Calculated properties

## rhombohedral In₃Se₂S₂ in R3m, neutral In-site vacancy (site 2 of 4), 28-atom cell
r2SCAN+rVV10 results
density of states within about 0.4 eV of the Fermi level: 0.151 states/eV per atom

## monoclinic thiodithiazyl dichloride in P2₁, atomically thin sheet, 1 layer
r2SCAN+D3(BJ) results
remark: doubtful
electron affinity: 4.59 eV

## TiV3ZnAlC2 in Cm
hybrid DFT (HSE06) results
remark: doubtful: it includes the strain energy of another functional's geometry
energy of mixing from V4ZnAlC2 and Ti4ZnAlC2 in the P-6m2 structure: -5.800 meV/atom

## orthorhombic Y₄RhNi₃ in Pmm2, Fe replacing Ni (site 1 of 3), 1 in 12
HSE12 results
density of states within about 0.4 eV of the Fermi level: 0.489 states/eV per atom
spin polarisation near the Fermi level: -1.47 %
net spin moment of the cell: 2.218 μB
largest spin moment on one atom: 3.122 μB

## MoNi₂Zn, (110) surface slab, about 7 Å thick, with Ti for the outermost Mo
DFT-PBEsol results
mean distance to the nearest neighbour: 2.494 Å
height between the outermost atoms: 5.818 Å
distance from a replaced site to the nearest atom of the rest of the film: 2.589 Å

## monoclinic Ti₃Ta₃Si₄ in C2, Ga replacing Si (site 3 of 3), 1 in 12
hybrid DFT (HSE06) results
remark: doubtful: it includes the strain energy of another functional's geometry
substitution energy: 0.87 eV

## hexagonal WMo₂VTe₈ in P6̄m2, Sb replacing W, 1 in 4
MACE-MPA-0 (machine-learned potential) results
remark: doubtful: it includes the strain energy of another functional's geometry
substitution energy: 2.00 eV

## (0 1 0)-oriented monoclinic Ag₂GeS₃ surface in P2₁/c, 9.7 Å film
MACE-MPA-0 (machine-learned potential) results
surface energy: 0.18 J/m²

## L10 CoNi, neutral Co-on-Ni antisite defect, 32-atom cell
DFT-PBEsol results
density of states within about 0.4 eV of the Fermi level: 1.149 states/eV per atom
spin polarisation near the Fermi level: -68.33 %
net spin moment of the cell: 38.22 μB
largest spin moment on one atom: 1.679 μB

## CaFe2SiP in I4mm
WC results
density of states within about 0.2 eV of the Fermi level: 0.801 states/eV per atom

## tetragonal Zr₂ZnIn in I4/mmm
DFT-PBEsol results
volume: 19.6 Å³ per atom

## orthorhombic MoRh₂ in Pnma, Fe replacing Rh (site 1 of 2), 1 in 16
BEEF-vdW results
density of states within about 0.4 eV of the Fermi level: 0.732 states/eV per atom